First-principles data

Q: What does DFT (r2SCAN) give for ErSi on top of In2AsP(001)?
A: The interface energy E_int is -0.08 J m-2.

Task: estimate the r²SCAN+rVV10 result for I41/amd Mo2N(100) on R-3c Ti2O3(0001).
Answer: work of separation 2.14 J m-2, closest atomic contact across the interface 2.02 Å and CPD 0.56 eV

Q: What does r²SCAN+rVV10 give for P63/mmc BN(0001) on Pnna SnWO4(110)?
A: The work of separation is 0.23 J m-2, the closest atomic contact across the interface is 2.58 Å and the interface dipole barrier is -0.32 eV.

Q: What does r²SCAN+rVV10 give for monoclinic LaTaO4(001) on trigonal BaMg2Sb2(10-11)?
A: The work of separation is 0.90 J m-2, the closest atomic contact across the interface is 1.94 Å and the interface dipole barrier is -1.15 eV.

Task: estimate the r²SCAN with HSE06 band edges result for Cu on top of 4H-SiC(0001) (remark: this method failed its lab check).
Answer: electron barrier height 1.69 eV and hole barrier height 1.44 eV
When Cu on SiC (4H) is measured, the Schottky barrier for electrons is 1.8 eV (300 K, n-type, I-V). When Cu on SiC (6H) is measured, the Schottky barrier for holes is 1.22 eV (300 K, p-type, I-V).

Q: What does dielectric-dependent PBE0 give for an AlPO4 gate dielectric on 4H-SiC (remark: a learned potential made the glass)?
A: The computed Eg (insulator) is 9.065 eV.

Q: What does r²SCAN+rVV10 with HSE06 band edges give for cubic C(110) covered by orthorhombic Ni2Si(100) (remark: this method failed a lab check: a barrier's change between two metals on one substrate)?
A: The electron barrier height is 4.28 eV and the hole barrier height is 1.02 eV.

Q: What does r²SCAN+rVV10 give for cubic BaF2(111) on rhombohedral GeSb2Te4(0001)?
A: The work of separation is 0.30 J m-2, the closest atomic contact across the interface is 3.49 Å and the interface dipole barrier is 0.08 eV.